First-principles data

detailed balance with unit sticking on rev-vdW-DF2 gives Hf(N(CH3)2)3Cp adsorbed on Si-terminated HfSi(210) (axes b < c < a) (remark: this method missed its lab check on binding energies) a log10 k_des (s⁻¹) at 200 °C of 4.2, a log10 k_des (s⁻¹) at 300 °C of 7.1 and a log10 k_des (s⁻¹) at 400 °C of 9.1.